First-principles data

Formula  Functional  Remark  E_th (thermochemical, 0 K) [eV]
gas-phase dissociative ionization e⁻ + BMe2(OAc) → BMe2 + OAc⁺ (rearranged) + 2 e⁻  r2SCAN-D4//ωB97X-D3(BJ)  not checked against measurements  13.24
gas-phase dissociative ionization e⁻ + Mo(iPrCp)2 → Mo(iPrCp)⁺ (rearranged) + iPrCp + 2 e⁻  ωB97M-V//ωB97X-D3(BJ)  not checked against measurements  11.02
reaction RuH2(CO)(g) + e⁻ → RuH2⁺(g, rearranged) + CO(g) + 2e⁻  ωB97M-V//ωB97X-D3(BJ)  not checked against measurements; unsure, as CCSD(T) disagrees  9.51
polar dissociation of an isolated MoOF molecule to MoF⁺ and O⁻ by electron impact  CCSD(T)//ωB97X-D3(BJ)  not checked against measurements; some of this molecule's thresholds have a large triples correction  13.24
WCl4(OH2)⁺ formation from gas-phase WOCl4(OH2) (e⁻ + WOCl4(OH2) → WCl4(OH2)⁺ + O + 2e⁻)  r2SCAN-D4//ωB97X-D3(BJ)  not checked against measurements  13.81
the gas-phase dissociative ionization e⁻ + InF3(OMe2) → InF3⁺ + Me2O + 2 e⁻  ωB97M-V//ωB97X-D3(BJ)  not checked against measurements  14.13
gas-phase ion-pair formation e⁻ + LaCl3(SMe2) → LaCl3⁻ + Me2S⁺ + e⁻  ωB97M-V//ωB97X-D3(BJ)  not checked against measurements  8.28
gas-phase ion-pair formation e⁻ + SiMe2(CF3) → SiMe2⁺ + CF3⁻ + e⁻  CCSD(T)//ωB97X-D3(BJ)  not checked against measurements  8.77